DFT results

Q: What does PET-OMat-S (machine-learned potential) give for Cu substituting for Au (11-fold site) in CoAu2In2 in P3m1 (1 in 12)?
A: The ΔE_sub is 0.33 eV.

Task: estimate the DFT (PBEsol) result for Ti substituting for Mo in MoN in P3m1 (1 in 18).
Answer: ΔE_sub -3.33 eV

Task: estimate the HSE06 hybrid DFT result for As incorporated on the P sublattice in palladium triphosphide in Im-3 (site fraction 1/24) (remark: doubtful: it includes the strain energy of another functional's geometry).
Answer: ΔE_sub 0.23 eV

Task: estimate the PET-MAD-S 1.6 (machine-learned potential) result for F incorporated on the B sublattice in B2 Ta3 in P4/mbm (site fraction 1/12).
Answer: ΔE_sub 0.58 eV